Computed values

TiSi₂ in Fddd, no. 70, V_Si–Ar complex, Ar with 5 Ti and 9 Si neighbors | r2SCAN | Bader charge on Ar -0.26 e | QTAIM atomic basin volume of Ar 15.4 Å3
IrSi in Pnma, no. 62, V_Si–Ar complex, Ar with 6 Ir and 2 Si neighbors | r2SCAN | Bader charge on Ar -0.07 e | QTAIM atomic basin volume of Ar 14.6 Å3